Simulation summary

Zr on Hf's site next to interstitial Cu in monoclinic HfO2 (space group P21/c) (charge 0, spin 1/2, about C1 symmetry, nucleus: Hf with 7 O at 2.04 to 2.28 Å, 3.45 Å from the atom with the most spin) was studied in PBEsol on HSE06 geometries (remark: this charge is never the stable one), where its integrated spin magnetization in the atom's Voronoi volume equals 0.023 electrons.
Within PBEsol on HSE06 geometries, a pair made of Sr replacing La and Si replacing La (Sr_La–Si_La) in A-lanthana (charge +1, spin 1/2, about C1 symmetry, nucleus: Si with 4 O at 1.65 to 1.67 Å, part of the defect, 3.4 Å from the atom with the most spin) (remark: a lower, rearranged state exists) is found to have an integrated spin magnetization in the atom's Voronoi volume of 0.001 electrons.
A pair made of interstitial H and a Ga-site vacancy (H_i–V_Ga) in zinc-blende gallium(III) phosphide (charge 0, spin 1, about C3v symmetry, nucleus: P with 4 Ga at 2.36 to 2.37 Å, 3.9 Å from the atom with the most spin, mean of 3 alike) was studied in HSE, where its integrated spin magnetization in the atom's Voronoi volume equals 0.030 electrons, its site-projected net spin of s character (PAW sphere) equals 0.001 electrons and its spin-up minus spin-down p occupation in the atom's PAW sphere equals 0.019 electrons.
Within r2SCAN on HSE06 geometries, a P-on-In antisite defect (P_In) in zinc-blende indium(III) phosphide (space group F-43m, no. 216) (charge +1, spin 1/2, about C3v symmetry, nucleus: In with 4 P at 2.56 Å, 6.46 Å from the atom with the most spin, mean of 3 alike) (remark: its structure isn't quite that of the measured centre) is found to have an integrated spin magnetization in the atom's Voronoi volume of 0.006 electrons.